First-principles data

| Crystal | Space group | Case | Theory | Remark | Result |
|---|---|---|---|---|---|
| Al3Pt4MgCa2 | P-4m2 | neutral calcium vacancy defect, 40-atom cell, from the pure elements | rev-vdW-DF2 | doubtful: it includes the strain energy of another functional's geometry | ΔEf 3.18 eV |
| Mn2Ge | P63/mmc | - | PBEsol+DMFT | - | calculated Eg 0.00 eV |
| Zr3GeSi | C2/m | neutral zirconium vacancy defect (next to 2 Ge and 2 Si), 30-atom cell, from the pure elements | hybrid DFT (HSE06) | doubtful: it includes the strain energy of another functional's geometry | ΔEf 3.46 eV |
| CuAgBa2 | P21/m | (010) surface, 6.9 Å film | DFT (PBEsol) | - | vacuum work function 2.58 eV |